Computed values

rhombohedral AlVO3 (R-3, no. 148) by r²SCAN -> largest atomic moment 1.46 μB, magnetisation 0.00 T
CsFePdF6 (Imma) by r²SCAN -> largest atomic moment 3.97 μB, magnetisation 0.23 T
tetragonal MnPtGa4 (P4_2/mmc, no. 131) by r²SCAN -> largest atomic moment 3.10 μB, magnetisation 0.00 T, size of the spin polarisation at Fermi level 0.0 %, lead of parallel spins over the best other order -136 meV per magnetic atom
monoclinic CuMg(OH)4 (Pm, no. 6) by r2SCAN+D3 -> largest atomic moment 0.70 μB, magnetisation 0.00 T, lead of parallel spins over the best other order -3 meV per magnetic atom
cubic Ni3AlO3N (Pm-3m, no. 221) by r²SCAN -> largest atomic moment 1.45 μB, magnetisation 0.00 T, lead of parallel spins over the best other order -246 meV per magnetic atom
LiLu3Co2C3 (Cccm) by r²SCAN -> largest atomic moment 1.36 μB, magnetisation 0.00 T, size of the spin polarisation at Fermi level 0.0 %, lead of parallel spins over the best other order -137 meV per magnetic atom
triclinic LiCr2VO7 (P1, no. 1) by r2SCAN+U -> largest atomic moment 2.33 μB, magnetisation 0.37 T, lead of parallel spins over the best other order 1.1 meV per magnetic atom
cubic Mg3CoO4 (Pm-3m, no. 221) by r²SCAN -> largest atomic moment 2.46 μB, magnetisation 0.00 T